Calculated properties

Q: What does r2SCAN meta-GGA give for SrCaCo4Ge4 in Cmmm?
A: The cell volume per atom is 16.6 Å³/atom.

Task: estimate the DFT (PBEsol) result for PbBiVO5 in P-1 (-1% uniaxial strain along [001]).
Answer: cell volume per atom 15.8 Å³/atom

Task: estimate the PET-MAD-S 1.6 (machine-learned potential) result for Ga2Al4P3N3 in P3m1.
Answer: C44 60.36 GPa, Voigt-Reuss-Hill Poisson ratio ν_VRH 0.269, HV (empirical estimate) 10.18 GPa, vL (polycrystal) 7.776 km/s, isotropic aggregate VS 4.369 km/s and Debye temperature from elastic constants 587.1 K

Task: estimate the DFT (PBEsol) result for Ti2VHfN4 in Pmmm.
Answer: formation energy from the elements -1.69 eV/atom

Q: What does DFT (PBEsol) give for BiLi2Na in Immm?
A: The cell volume per atom is 20.7 Å³/atom.

Task: estimate the HISS result for Zn5HgS4Te2 in R3 (remark: without LO-TO splitting).
Answer: highest Γ-point phonon frequency 320 cm⁻¹

Task: estimate the r2SCAN meta-GGA result for SnS2 in Fd-3m (+1.8% shear strain between [001] and [110]).
Answer: average nearest-neighbor distance 2.575 Å, shortest Sn–neighbor distance in the first coordination shell 2.570 Å and maximum first-shell Sn–neighbour separation r_max 2.586 Å

Q: What does r2SCAN meta-GGA give for Zn2SrBaO2S2 in P3m1?
A: The low-frequency dielectric constant is 11.0.